formula; space group; theory; result
TiPdP; No. 62; DFT (r2SCAN); "resistivity–mean free path product along the worst axis 34.1 ×10⁻¹⁶ Ω m²; current spin polarization 19 %"
MoAs2S; No. 12; DFT (r2SCAN); resistivity–mean free path product along the worst axis 386 ×10⁻¹⁶ Ω m²
Cu4Se5S; Pmmn; DFT (r2SCAN); resistivity–mean free path product along the worst axis 21.8 ×10⁻¹⁶ Ω m²
La2Ir3ZnGe4; P-4m2; DFT (r2SCAN); resistivity–mean free path product along the worst axis 47.2 ×10⁻¹⁶ Ω m²
HfSiTe; No. 129; r2SCAN+rVV10; resistivity–mean free path product along the worst axis 153 ×10⁻¹⁶ Ω m²
YbPt2Si; No. 62; DFT (r2SCAN); resistivity–mean free path product along the worst axis 44.3 ×10⁻¹⁶ Ω m²
Sc5O5N; No. 12; DFT (r2SCAN); resistivity–mean free path product along the worst axis 20.5 ×10⁻¹⁶ Ω m²
SrYRu2Si2; No. 99; DFT (r2SCAN); resistivity–mean free path product along the worst axis 22.9 ×10⁻¹⁶ Ω m²
Sr3Au3Ge2; No. 63; DFT (r2SCAN); resistivity–mean free path product along the worst axis 319 ×10⁻¹⁶ Ω m²
Ti5Ga2Al; No. 139; DFT (r2SCAN); resistivity–mean free path product along the worst axis 25.5 ×10⁻¹⁶ Ω m²
Cr2TiSe4; No. 12; DFT (r2SCAN); "resistivity–mean free path product along the worst axis 350 ×10⁻¹⁶ Ω m²; current spin polarization 100 %"
ordered Ba0.5Ca2.5Zn2; No. 123; DFT (r2SCAN); resistivity–mean free path product along the worst axis 25.8 ×10⁻¹⁶ Ω m²
HfPd6Au5; Cmmm; DFT (r2SCAN); resistivity–mean free path product along the worst axis 16.2 ×10⁻¹⁶ Ω m²
Nb3InSn; No. 11; DFT (r2SCAN); resistivity–mean free path product along the worst axis 20.7 ×10⁻¹⁶ Ω m²
AgZn2MnS4; No. 121; DFT (r2SCAN); "resistivity–mean free path product along the worst axis 59.9 ×10⁻¹⁶ Ω m²; current spin polarization 100 %"
Cu2Sn; No. 129; DFT (r2SCAN); resistivity–mean free path product along the worst axis 10.4 ×10⁻¹⁶ Ω m²